Calculated properties

r2SCAN+rVV10 predicts that a bilayer of BiTeCl (Te-Bi-Cl from the bottom) with its upper layer shifted 7/12 of the cell's long diagonal from AbC CaB stacking (site labels read bottom to top with capitals for anions, AbC AbC stacking at 1/3) (remark: not checked against measurements) has an E_rel (reference: AbC AbC stacking) of 12.25 meV per unit cell, an interlayer distance between facing atomic planes of 3.168 Å and a potential step ΔV (upper minus lower vacuum) of -1895.0 mV.
LDA predicts that an AbC BcA parallel bilayer, CdI2-type ZnCl2 on PtS2 (anion positions in capital letters, lowest plane first, strained to remove the lattice mismatch) (remark: not checked against measurements) has an E_rel (reference: AbC AbC stacking) of -0.96 meV per unit cell, an interlayer distance between facing atomic planes of 2.955 Å, a potential step ΔV (upper minus lower vacuum) of 165.3 mV, an in-plane rigid-layer mode frequency of 17.5 cm⁻¹ and a layer-breathing phonon frequency with the layers treated as rigid of 33.4 cm⁻¹.
r2SCAN+rVV10 gives a bilayer of SnSSe (Se-Sn-S from the bottom) on SnSSe (S-Sn-Se from the bottom) with its upper layer shifted 5/12 of the cell's long diagonal from AbC CaB stacking (site labels read bottom to top with capitals for anions, AbC AbC stacking at 1/3) (remark: not checked against measurements) an E_rel (reference: AbC AbC stacking) of 9.96 meV per unit cell and an interlayer distance between facing atomic planes of 3.256 Å.
optB86b-vdW gives a bilayer of PtSSe (Se-Pt-S from the bottom) on HfS2 in AbC BcA stacking (sites lettered from the bottom, anions in capitals, strained to a common lattice) (remark: not checked against measurements; sensitive to the choice of valence shells) an E_rel (reference: AbC AbC stacking) of 17.02 meV per unit cell and an interlayer distance between facing atomic planes of 3.101 Å.